{"compound": "Al6MgNaTe10 (1-10)", "space_group": "P1, no. 1", "method": "r²SCAN+rVV10", "surface formation energy [J/m^2]": 0.30}
{"compound": "Al3La5O18Ti3", "space_group": "P-1, no. 2", "method": "r2SCAN", "ΔHf [eV per atom]": -3.58}
{"compound": "MgBr2", "space_group": "P-31m", "method": "r2SCAN", "crystal density [g/cm^3]": 3.93, "E_compound − E_competing phases [meV atom⁻¹]": 69, "E_coh [eV per atom]": 3.10, "expt.": "MgBr2 (P-3m1): cohesive energy = 222.9 kcal/mol; MgBr2 (trigonal, P-3m1): density = 3.72 g/cm³"}
{"compound": "Pt4Cu5", "space_group": "I4/mmm", "method": "r2SCAN", "volume per atom [Å³ per atom]": 13.4}
{"compound": "Br12Sc2Sn3", "space_group": "R3c, no. 161", "method": "r²SCAN+rVV10", "volume per atom [Å³ per atom]": 29.9}
{"compound": "Cs2RbAl3Si3", "space_group": "P63/mcm", "method": "r2SCAN", "magnetic moment per atom [μ_B/atom]": 0.00}
{"compound": "Co2NaO4", "space_group": "R-3m, no. 166", "method": "r2SCAN", "remark": "the magnetic order is undecided", "ferromagnetic stabilization energy relative to the lowest competing magnetic order [meV per magnetic atom]": -1}
{"compound": "NiAs-type PV", "method": "r²SCAN+rVV10", "G [GPa]": 113, "Young's modulus E [GPa]": 261}
{"compound": "O5SeU", "space_group": "P2_1/m, no. 11", "method": "r²SCAN+rVV10", "exfoliation energy [meV/Å^2]": 27.0, "E_exf (no vdW term) [meV/Å^2]": 12.1}
{"compound": "In2MgRh (311)", "space_group": "Fm-3m, no. 225", "method": "r²SCAN+rVV10", "vacuum work function [eV]": 4.09}
{"compound": "BaB2O4", "space_group": "Pbcn", "method": "HSE06", "computed band gap Eg [eV]": 6.46, "expt.": "BaB2O4 (β, R3c): band gap = 6.2 eV (single crystal, 298 K, direct)"}
{"compound": "α-PbO2-type GeO2", "method": "r2SCAN", "magnetic moment per atom [μ_B/atom]": 0.00}
{"compound": "CaRh3Zn2", "space_group": "P6/mmm", "system": "(21-32) surface", "method": "PBEsol", "surface formation energy [J/m^2]": 1.63}
{"compound": "HfSnSe4", "space_group": "P2/m", "method": "r²SCAN+rVV10", "crystal density [g/cm^3]": 6.53, "E_coh [eV per atom]": 4.43, "density of states at the Fermi energy [per eV per atom]": 0.12}
{"compound": "Cu3LiO6Zr2", "space_group": "C2/m, no. 12", "method": "DD-RSH-CAM with spin-orbit coupling", "computed band gap Eg [eV]": 4.48}
{"compound": "B2 AlPd", "space_group": "Pm-3m, no. 221", "system": "compare: structure", "method": "RPBE against the same structure relaxed again", "RPBE energy relative to the lower-energy structure reported for its trial [meV atom⁻¹]": 35}
{"compound": "F6SrTi", "space_group": "Fm-3m, no. 225", "method": "r2SCAN", "ΔHf [eV per atom]": -3.93}
{"compound": "Al6NiPt3 (11-20)", "space_group": "P3m1, no. 156", "system": "treated as non-magnetic", "method": "r2SCAN", "surface formation energy [J/m^2]": 1.63}
{"compound": "AgBe2AlS4", "space_group": "I-4", "system": "P on S's site", "method": "the study of a defect (r²SCAN, against HSE06's band edges, with one trapped carrier's self-interaction removed)", "mid-gap defect formation energy in the most favourable chemical-potential limit [eV]": 1.09}
{"compound": "Br3ScY", "space_group": "C2/m, no. 12", "method": "HSE06+D3", "computed lowest direct bandgap [eV]": 1.26, "computed band gap in the presence of spin-orbit coupling [eV]": 1.08, "crystal density [g/cm^3]": 4.59, "E_compound − E_competing phases [meV atom⁻¹]": 16}
{"compound": "CuGaCOCl4", "space_group": "P-1", "method": "r²SCAN+rVV10", "ΔHf [eV per atom]": -1.05}
{"compound": "MgS", "space_group": "R3m, no. 160", "method": "HSE06+D3", "magnetic moment per atom [μ_B/atom]": 0.00}
{"compound": "BGa5O9", "space_group": "Cmc2_1, no. 36", "method": "HSE06", "computed band gap Eg [eV]": 5.13}
{"compound": "CuNi12VZn2 (100)", "space_group": "P4/mmm, no. 123", "method": "r2SCAN", "surface formation energy [J/m^2]": 2.38}
{"compound": "CaO5PV", "space_group": "C2/c, no. 15", "method": "r²SCAN+U", "G [GPa]": 55, "Young's modulus E [GPa]": 144}
{"compound": "Sm2Zr2O7", "space_group": "Fd-3m", "system": "(331) surface", "method": "r2SCAN", "surface formation energy [J/m^2]": 1.28}
{"compound": "Cs3Li2Se2Si", "space_group": "P-42m, no. 111", "method": "r²SCAN+rVV10", "crystal density [g/cm^3]": 3.98, "E_compound − E_competing phases [meV atom⁻¹]": 37, "E_coh [eV per atom]": 3.04}
{"compound": "BaRhSi", "space_group": "P4/nmm", "method": "r2SCAN", "bulk elastic modulus [GPa]": 33}
{"compound": "F2SZn2", "space_group": "P4_2/nmc, no. 137", "method": "r²SCAN+rVV10", "magnetic moment per atom [μ_B/atom]": 0.00}
{"compound": "In3Pt2 (10-10)", "space_group": "P-3m1, no. 164", "method": "r2SCAN", "surface formation energy [J/m^2]": 0.98}
{"compound": "K2V2O5", "space_group": "Pbam", "method": "r2SCAN", "G [GPa]": 21, "Young's modulus E [GPa]": 54}
{"compound": "CuLiO2", "space_group": "Pnma, no. 62", "method": "PBE0", "magnetic moment per atom [μ_B/atom]": 0.00}